First-principles data

When CaC2-type barium peroxide is calculated with GGA-PBEsol (remark: doubtful), the birefringence (n_e − n_o) is 0.078.